Relaxed structures from a DFT study of interstitial Cu at the Zn core of the 30° Shockley partial in ZnSe (F-43m)

They can include metastable forms and reference structures, such as a clean host or a free molecule. Learned potentials proposed many of the starting structures, and made any amorphous part.

The defect in the dipole's cell (CuSe288Zn288, charge -1), relaxed in r2SCAN:
577
Lattice="21.4935 -19.6491 0.9503 20.2659 19.6491 -1.1305 0 0 16.0278" pbc="T T T"
Se 11.009 9.388 -0.544
Zn 27.243 10.252 -0.518
Se 27.238 12.682 -0.477
Se 15.689 6.112 -0.384
Se 22.665 6.13 -0.359
Zn 18.002 6.926 -0.352
Zn 24.965 6.966 -0.422
Se 17.989 9.384 -0.376
Se 24.94 9.408 -0.43
Zn 13.335 10.185 -0.438
Zn 20.304 10.209 -0.374
Se 13.364 12.657 -0.426
Zn 22.634 13.499 -0.378
Zn 22.725 3.681 -0.285
Se 20.317 12.662 -0.344
Zn 15.694 13.469 -0.347
Se 22.671 15.947 -0.305
Zn 18.082 16.762 -0.248
Zn 20.597 0.406 -0.104
Zn 13.69 0.39 -0.038
Se 16.156 -3.698 0.146
Zn 18.44 -2.869 0.079
Zn 25.402 -2.863 0.116
Se 30.25 -3.542 0.227
Se 13.916 -6.977 0.337
Zn 30.188 -6.17 0.286
Zn 11.544 -2.869 0.292
Zn 9.291 -6.153 0.549
Se 9.272 -3.736 0.62
Zn 32.65 -2.829 0.636
Zn 30.873 0.665 0.647
Se 37.243 -3.721 0.693
Zn 4.728 -2.853 0.757
Se 39.721 -0.427 0.829
Se 4.814 -0.402 0.862
Zn 37.438 0.409 0.893
Zn 2.551 0.43 0.964
Se 33.03 -0.423 1.057
Zn 9.391 0.277 1.053
Se 37.588 2.862 1.082
Zn 5.126 3.68 1.199
Zn 33.07 3.755 1.213
Se 33.072 6.186 1.283
Se 9.816 2.763 1.365
Se 30.777 2.969 1.422
Zn 7.522 6.905 1.396
Se 12.164 6.05 1.529
Zn 28.416 7.02 1.462
Se 28.407 9.448 1.477
Zn 26.088 13.507 1.54
Zn 12.169 3.539 1.584
Zn 26.184 3.7 1.617
Se 26.132 6.146 1.575
Zn 14.479 6.885 1.606
Zn 21.49 6.944 1.642
Se 14.495 9.361 1.573
Se 21.467 9.394 1.626
Zn 16.815 10.183 1.625
Zn 23.777 10.225 1.58
Se 23.776 12.668 1.615
Se 16.95 2.85 1.715
Se 23.9 2.86 1.723
Zn 19.247 3.668 1.731
Se 19.185 6.122 1.657
Se 16.844 12.646 1.654
Zn 19.166 13.477 1.666
Se 19.219 15.933 1.746
Zn 21.545 16.778 1.714
Se 21.764 -0.421 1.916
Se 28.784 -0.337 1.885
Zn 17.138 0.399 1.904
Zn 24.043 0.415 1.887
Se 14.873 -0.429 1.967
Se 24.258 -16.764 2.118
Se 19.619 -3.687 2.092
Se 26.648 -3.659 2.12
Zn 14.967 -2.873 2.138
Zn 21.917 -2.871 2.073
Zn 19.639 -15.949 2.151
Se 19.707 -13.495 2.22
Se 26.665 -13.498 2.226
Zn 22.028 -12.673 2.196
Se 22.045 -10.214 2.213
Zn 24.366 -9.403 2.225
Se 17.38 -6.954 2.232
Se 24.359 -6.939 2.183
Zn 19.683 -6.135 2.178
Zn 26.676 -6.123 2.232
Zn 28.953 -2.781 2.187
Zn 15.117 -12.658 2.306
Se 29.022 -10.25 2.31
Se 15.103 -10.222 2.338
Zn 17.41 -9.398 2.256
Se 31.355 -6.925 2.33
Zn 12.747 -6.144 2.341
Se 12.7 -3.724 2.289
Zn 31.339 -9.424 2.391
Zn 10.46 -9.398 2.49
Se 10.445 -6.973 2.536
Zn 33.709 -6.177 2.527
Se 33.774 -3.717 2.636
Zn 8.134 -2.826 2.634
Se 5.83 -3.712 2.743
Zn 36.116 -2.896 2.714
Zn 40.877 0.419 2.843
Se 36.353 -0.443 2.928
Zn 6.019 0.369 2.873
Se 8.227 -0.466 2.982
Se 1.396 -0.413 2.961
Zn 34.117 0.47 3.029
Zn 36.488 3.715 3.105
Se 6.266 2.844 3.201
Se 34.175 2.904 3.221
Zn 31.908 7.002 3.295
Zn 8.665 3.508 3.383
Zn 29.589 3.767 3.416
Se 8.673 6.039 3.402
Se 29.595 6.196 3.439
Zn 10.988 6.883 3.509
Se 11.003 9.377 3.456
Zn 27.242 10.254 3.491
Se 27.237 12.683 3.53
Se 13.428 2.8 3.626
Se 27.338 2.886 3.64
Se 15.685 6.106 3.62
Se 22.662 6.133 3.647
Zn 24.961 6.967 3.578
Se 17.988 9.382 3.631
Se 24.938 9.409 3.576
Zn 13.331 10.175 3.57
Zn 20.302 10.208 3.631
Se 13.362 12.646 3.587
Zn 22.634 13.498 3.629
Se 20.434 2.856 3.746
Zn 15.721 3.64 3.691
Zn 22.724 3.686 3.714
Zn 17.997 6.923 3.652
Se 20.317 12.661 3.664
Zn 15.692 13.457 3.662
Se 22.671 15.946 3.706
Zn 27.486 0.448 3.811
Zn 18.091 16.757 3.765
Se 11.438 -0.515 3.857
Se 18.311 -0.419 3.926
Se 25.228 -0.421 3.901
Zn 20.59 0.408 3.901
Zn 13.644 0.325 3.971
Se 20.777 -16.774 4.147
Zn 23.11 -15.947 4.124
Se 16.148 -3.691 4.15
Se 23.117 -3.681 4.086
Zn 18.435 -2.867 4.084
Zn 25.428 -2.872 4.099
Se 23.178 -13.486 4.196
Zn 18.57 -12.666 4.232
Zn 25.51 -12.679 4.224
Se 25.533 -10.209 4.233
Zn 20.884 -9.4 4.217
Se 20.862 -6.947 4.184
Se 27.869 -6.93 4.242
Zn 16.206 -6.132 4.236
Zn 23.174 -6.137 4.179
Se 30.218 -3.603 4.219
Se 16.256 -13.49 4.301
Se 18.571 -10.217 4.254
Zn 13.938 -9.403 4.348
Zn 27.862 -9.41 4.296
Se 13.911 -6.971 4.339
Zn 30.188 -6.094 4.32
Zn 11.56 -2.849 4.33
Se 11.625 -10.217 4.475
Zn 9.287 -6.138 4.559
Se 9.27 -3.728 4.617
Zn 32.574 -2.902 4.613
Se 37.253 -3.732 4.71
Zn 4.729 -2.854 4.768
Se 4.815 -0.404 4.886
Se 32.813 -0.424 4.947
Se 39.745 -0.434 4.853
Zn 37.478 0.416 4.935
Zn 2.551 0.428 4.978
Se 37.602 2.867 5.101
Zn 5.114 3.683 5.191
Zn 33.09 3.786 5.235
Se 33.065 6.205 5.293
Zn 30.756 0.66 5.355
Se 9.897 2.768 5.437
Se 30.759 3.024 5.445
Zn 7.515 6.917 5.372
Se 12.183 6.092 5.534
Zn 28.424 7.007 5.451
Se 28.409 9.436 5.477
Zn 26.096 13.513 5.547
Zn 12.203 3.608 5.582
Zn 26.166 3.72 5.629
Se 26.131 6.158 5.58
Zn 14.5 6.902 5.613
Zn 21.486 6.948 5.647
Se 14.501 9.373 5.583
Se 21.467 9.398 5.632
Zn 16.821 10.186 5.634
Zn 23.777 10.231 5.585
Se 23.781 12.675 5.622
Se 16.941 2.851 5.716
Se 23.894 2.862 5.726
Zn 19.238 3.671 5.732
Se 19.181 6.124 5.662
Se 16.846 12.647 5.665
Zn 19.168 13.475 5.676
Zn 21.546 16.776 5.724
Zn 10.272 0.276 5.766
Se 19.222 15.929 5.76
Se 21.769 -0.418 5.915
Se 28.704 -0.407 5.86
Zn 17.13 0.402 5.911
Zn 24.049 0.417 5.879
Se 14.868 -0.433 5.982
Se 24.251 -16.764 6.125
Se 19.622 -3.684 6.093
Se 26.642 -3.667 6.131
Zn 21.921 -2.868 6.073
Zn 19.653 -15.945 6.164
Se 19.71 -13.492 6.23
Se 26.66 -13.496 6.227
Zn 22.032 -12.671 6.205
Se 22.047 -10.213 6.221
Zn 24.368 -9.404 6.233
Se 17.381 -6.952 6.235
Se 24.357 -6.94 6.192
Zn 19.685 -6.133 6.182
Zn 26.678 -6.138 6.234
Zn 14.973 -2.873 6.154
Zn 28.969 -2.877 6.174
Zn 15.12 -12.65 6.313
Se 15.102 -10.216 6.343
Se 29.02 -10.247 6.308
Zn 17.411 -9.395 6.261
Se 31.358 -6.947 6.338
Se 12.71 -3.738 6.306
Zn 31.343 -9.436 6.397
Zn 12.748 -6.159 6.354
Zn 10.46 -9.405 6.493
Se 10.444 -6.98 6.538
Zn 33.696 -6.177 6.534
Se 33.746 -3.703 6.623
Zn 8.166 -2.86 6.653
Zn 36.099 -2.901 6.709
Se 5.846 -3.702 6.752
Se 8.216 -0.44 6.909
Se 36.253 -0.436 6.898
Zn 5.987 0.444 6.881
Zn 40.884 0.42 6.865
Se 1.398 -0.415 6.976
Zn 33.997 0.451 6.971
Zn 36.478 3.709 7.112
Se 6.279 2.887 7.198
Se 34.155 2.884 7.226
Zn 31.909 7.012 7.315
Zn 8.674 3.624 7.369
Se 8.668 6.107 7.397
Zn 29.561 3.807 7.465
Se 29.589 6.22 7.453
Zn 11.002 6.891 7.524
Se 11.009 9.381 7.468
Zn 27.246 10.248 7.493
Se 27.239 12.679 7.536
Se 13.44 2.831 7.633
Se 27.326 2.893 7.644
Se 15.689 6.112 7.631
Zn 24.956 6.978 7.584
Se 17.99 9.382 7.64
Se 24.938 9.416 7.581
Zn 13.333 10.186 7.579
Zn 20.305 10.207 7.641
Se 13.358 12.659 7.595
Zn 22.636 13.496 7.637
Se 20.425 2.858 7.747
Zn 15.743 3.649 7.707
Zn 22.712 3.691 7.716
Se 22.66 6.137 7.651
Zn 18.001 6.924 7.664
Se 20.32 12.659 7.672
Zn 15.689 13.464 7.667
Se 22.675 15.944 7.712
Zn 27.482 0.464 7.821
Zn 18.079 16.76 7.768
Se 11.45 -0.469 7.937
Se 18.305 -0.422 7.925
Se 25.227 -0.418 7.895
Zn 20.577 0.41 7.891
Zn 13.688 0.39 7.977
Zn 23.115 -15.946 8.137
Se 23.111 -3.68 8.091
Zn 18.436 -2.869 8.086
Zn 25.42 -2.871 8.105
Se 20.782 -16.774 8.161
Se 23.18 -13.486 8.206
Zn 18.562 -12.67 8.239
Zn 25.515 -12.685 8.233
Se 25.533 -10.215 8.242
Zn 20.88 -9.402 8.224
Se 20.858 -6.948 8.19
Zn 16.208 -6.138 8.242
Zn 23.17 -6.138 8.184
Se 16.152 -3.698 8.158
Se 30.212 -3.622 8.224
Se 16.246 -13.495 8.308
Se 18.566 -10.22 8.261
Zn 27.865 -9.425 8.306
Se 13.914 -6.976 8.35
Se 27.868 -6.942 8.25
Zn 30.192 -6.118 8.322
Zn 11.543 -2.87 8.306
Zn 13.939 -9.406 8.358
Se 11.623 -10.211 8.486
Zn 9.292 -6.155 8.562
Se 9.272 -3.738 8.634
Zn 32.565 -2.902 8.623
Se 37.238 -3.723 8.709
Zn 4.732 -2.853 8.772
Se 39.701 -0.428 8.846
Se 4.821 -0.404 8.879
Se 32.779 -0.423 8.949
Zn 37.417 0.41 8.916
Zn 2.56 0.429 8.984
Zn 9.393 0.277 9.066
Se 37.585 2.861 9.105
Zn 5.129 3.678 9.213
Zn 33.08 3.775 9.255
Se 33.06 6.197 9.304
Zn 30.738 0.663 9.449
Se 9.817 2.762 9.38
Zn 7.522 6.9 9.409
Se 30.746 3.026 9.463
Se 12.165 6.048 9.544
Zn 28.42 7.012 9.477
Se 28.408 9.44 9.487
Zn 12.171 3.538 9.599
Zn 26.145 3.737 9.637
Se 26.124 6.169 9.584
Zn 14.479 6.885 9.622
Se 14.495 9.362 9.588
Se 21.468 9.393 9.642
Zn 16.815 10.182 9.64
Zn 23.777 10.224 9.597
Se 23.777 12.667 9.631
Zn 26.09 13.506 9.553
Se 16.95 2.848 9.729
Se 23.879 2.864 9.724
Zn 19.247 3.667 9.747
Se 19.185 6.121 9.672
Zn 21.49 6.943 9.659
Se 16.844 12.645 9.667
Zn 19.166 13.475 9.68
Zn 21.546 16.776 9.728
Se 28.675 -0.419 9.838
Se 19.22 15.93 9.758
Se 21.732 -0.425 9.907
Zn 17.136 0.397 9.918
Zn 23.999 0.418 9.854
Se 14.871 -0.43 9.981
Se 24.262 -16.765 10.134
Se 19.609 -3.691 10.1
Se 26.627 -3.671 10.136
Zn 21.905 -2.873 10.074
Zn 19.64 -15.949 10.17
Se 19.702 -13.496 10.236
Se 26.665 -13.501 10.24
Zn 22.025 -12.675 10.211
Se 22.041 -10.217 10.227
Zn 24.363 -9.409 10.238
Se 17.376 -6.956 10.245
Se 24.35 -6.945 10.197
Zn 19.678 -6.139 10.189
Zn 26.67 -6.143 10.234
Zn 14.966 -2.874 10.151
Zn 28.956 -2.892 10.174
Zn 15.114 -12.655 10.325
Se 29.022 -10.258 10.322
Zn 17.407 -9.399 10.27
Se 31.357 -6.951 10.348
Se 12.699 -3.724 10.303
Se 15.099 -10.221 10.353
Zn 31.341 -9.437 10.406
Zn 12.746 -6.144 10.356
Zn 10.459 -9.4 10.507
Zn 33.692 -6.164 10.544
Se 10.444 -6.975 10.551
Se 33.728 -3.692 10.64
Zn 8.137 -2.828 10.648
Zn 36.083 -2.897 10.714
Se 5.833 -3.714 10.758
Se 36.238 -0.435 10.898
Zn 6.025 0.369 10.89
Zn 40.874 0.417 10.851
Se 8.232 -0.467 10.997
Se 1.394 -0.415 10.973
Zn 33.972 0.44 11.021
Zn 36.457 3.703 11.12
Se 6.269 2.844 11.217
Se 34.141 2.882 11.241
Zn 31.901 7 11.332
Zn 8.667 3.507 11.398
Se 8.674 6.038 11.418
Zn 29.567 3.774 11.513
Se 29.584 6.201 11.466
Zn 10.989 6.881 11.525
Se 11.006 9.374 11.474
Zn 27.242 10.253 11.502
Se 27.238 12.682 11.543
Se 13.43 2.8 11.642
Se 27.301 2.913 11.636
Se 15.687 6.105 11.634
Zn 24.961 6.965 11.606
Se 17.989 9.381 11.646
Se 24.939 9.407 11.593
Zn 13.331 10.183 11.582
Zn 20.304 10.207 11.648
Se 13.359 12.657 11.596
Zn 22.635 13.497 11.644
Zn 27.357 0.494 11.699
Zn 15.724 3.638 11.708
Zn 22.725 3.681 11.737
Se 22.663 6.129 11.663
Zn 17.999 6.922 11.669
Se 20.318 12.66 11.678
Zn 15.691 13.464 11.67
Se 22.672 15.945 11.719
Se 20.434 2.852 11.762
Zn 18.08 16.76 11.768
Se 11.441 -0.515 11.876
Se 18.309 -0.422 11.939
Se 25.138 -0.43 11.867
Zn 20.589 0.404 11.915
Zn 13.648 0.325 11.989
Zn 23.111 -15.95 12.138
Se 23.082 -3.695 12.093
Zn 18.432 -2.87 12.097
Zn 25.381 -2.877 12.096
Se 20.778 -16.777 12.161
Se 23.175 -13.489 12.21
Zn 18.556 -12.675 12.248
Zn 25.508 -12.684 12.236
Se 25.53 -10.216 12.246
Zn 20.875 -9.41 12.231
Se 20.849 -6.957 12.197
Zn 23.159 -6.15 12.19
Se 16.145 -3.694 12.163
Se 30.221 -3.619 12.21
Se 16.241 -13.5 12.316
Se 18.561 -10.226 12.268
Zn 27.861 -9.421 12.306
Se 27.863 -6.941 12.251
Zn 16.203 -6.135 12.25
Zn 30.183 -6.108 12.319
Zn 11.561 -2.849 12.345
Zn 13.935 -9.405 12.367
Se 13.909 -6.973 12.354
Se 11.622 -10.219 12.493
Zn 9.288 -6.139 12.574
Se 9.271 -3.729 12.632
Zn 32.584 -2.807 12.648
Se 37.241 -3.725 12.704
Zn 4.729 -2.855 12.782
Se 39.715 -0.43 12.841
Se 4.814 -0.405 12.899
Zn 37.435 0.409 12.899
Se 32.711 -0.37 12.957
Zn 2.551 0.427 12.99
Se 37.588 2.86 13.103
Zn 5.115 3.683 13.205
Zn 33.021 3.74 13.278
Se 33.053 6.175 13.314
Zn 7.516 6.918 13.386
Se 9.898 2.768 13.453
Se 30.718 2.953 13.481
Zn 28.415 7.017 13.477
Se 28.405 9.445 13.492
Zn 12.204 3.608 13.597
Se 12.184 6.093 13.55
Se 26.132 6.143 13.601
Zn 14.501 6.904 13.626
Se 14.502 9.375 13.593
Se 21.469 9.394 13.648
Zn 16.822 10.191 13.646
Zn 23.779 10.229 13.603
Se 23.781 12.673 13.637
Zn 26.095 13.512 13.56
Se 28.447 -0.402 13.715
Se 16.946 2.849 13.733
Se 23.897 2.855 13.747
Zn 26.178 3.698 13.69
Se 19.184 6.121 13.679
Zn 21.49 6.944 13.666
Se 16.844 12.652 13.674
Zn 19.166 13.479 13.686
Zn 21.54 16.778 13.734
Zn 10.273 0.277 13.783
Zn 19.244 3.667 13.752
Se 19.216 15.934 13.764
Se 21.762 -0.424 13.932
Zn 17.138 0.4 13.932
Zn 24.044 0.41 13.903
Zn 28.794 -2.851 13.99
Se 14.875 -0.433 13.999
Se 24.253 -16.765 14.139
Se 19.613 -3.69 14.109
Se 26.55 -3.714 14.136
Zn 21.91 -2.873 14.092
Zn 19.639 -15.951 14.172
Se 19.702 -13.499 14.242
Se 26.661 -13.495 14.241
Zn 22.024 -12.681 14.219
Se 22.036 -10.223 14.235
Zn 24.357 -9.421 14.246
Se 24.335 -6.961 14.205
Zn 26.653 -6.175 14.234
Zn 19.678 -6.139 14.198
Zn 14.976 -2.873 14.17
Zn 30.723 0.609 14.176
Zn 15.101 -12.666 14.333
Se 29.021 -10.243 14.322
Zn 17.403 -9.403 14.277
Se 17.375 -6.959 14.25
Se 31.368 -6.936 14.341
Se 12.712 -3.738 14.322
Se 15.096 -10.228 14.358
Zn 31.345 -9.435 14.41
Zn 12.749 -6.159 14.37
Zn 10.459 -9.404 14.512
Zn 33.709 -6.153 14.546
Se 10.444 -6.979 14.554
Se 33.751 -3.688 14.635
Zn 8.166 -2.86 14.667
Zn 36.104 -2.893 14.717
Se 5.846 -3.702 14.765
Se 8.216 -0.439 14.924
Se 36.299 -0.44 14.892
Zn 5.986 0.444 14.895
Zn 40.868 0.419 14.858
Se 1.386 -0.413 14.98
Zn 34.01 0.368 14.972
Zn 36.452 3.694 15.118
Se 34.154 2.842 15.228
Se 6.278 2.887 15.213
Zn 31.907 7.008 15.331
Zn 8.674 3.626 15.384
Se 8.668 6.11 15.411
Cu 30.057 -1.276 15.529
Zn 29.611 3.831 15.491
Se 29.582 6.244 15.472
Zn 11.001 6.895 15.539
Se 13.441 2.831 15.647
Se 27.366 2.86 15.669
Zn 15.744 3.65 15.72
Se 20.434 2.854 15.768
Se 18.318 -0.422 15.947
Se 25.204 -0.422 15.931
Zn 27.489 0.396 15.872
Se 11.45 -0.467 15.954
Zn 23.11 -15.948 16.148
Se 23.099 -3.689 16.11
Se 20.777 -16.775 16.167
Se 23.18 -13.487 16.218
Zn 25.515 -12.684 16.247
Zn 20.876 -9.407 16.239
Se 20.853 -6.953 16.205
Zn 23.164 -6.143 16.203
Se 16.244 -13.506 16.319
Zn 18.556 -12.676 16.253
Se 18.563 -10.225 16.275
Se 25.534 -10.213 16.255
Zn 27.866 -9.423 16.32
Se 27.86 -6.93 16.262
Zn 16.209 -6.138 16.257
Zn 13.939 -9.407 16.373
Se 11.626 -10.211 16.501
